hybrid DFT (HSE06) gives trigonal K2CsBr3 [P-3m1, #164] a computed band gap of 5.47 eV.
DFT (LDA) predicts that a (100) slab of tetragonal Ir2TiCaGe [I-4m2, #119] (t_film = 8.1 Å) has a density of states within about 0.2 eV of the Fermi level of 0.730 states/eV per atom.
DFT (LDA) predicts that the (110) surface of TlPbBr3 [Cmcm] (12.4 Å film) (remark: doubtful: it includes the strain energy of another functional's geometry) has a surface energy of 0.24 J/m².
DFT (PBEsol) predicts that a (110) slab of tetragonal InNbZr2 [P4/mmm, #123] (t_film = 7.5 Å) has a work function of 4.26 eV.
DFT (PBEsol) predicts that a neutral Ag vacancy in KAgC2 [P4/mmm] (32-atom cell, from the pure elements) has a formation energy of 3.24 eV.
DFT (r2SCAN) gives monoclinic Cd2Pb4TeSSe4 [C2, #5] a volume of 27.8 Å³ per atom.
hybrid DFT (HSE06) gives a (001) slab of B-tantalum(V) oxide (t_film = 13.4 Å) a computed band gap of 4.08 eV. Experiment gives bulk Ta2O5 (phase not stated) a band gap of 4.0 eV (approximate).
DFT (r2SCAN) gives a (001) slab of monoclinic Ga2InSc2N5 [C2/m, #12] (t_film = 9.9 Å) an ionization potential of 5.48 eV.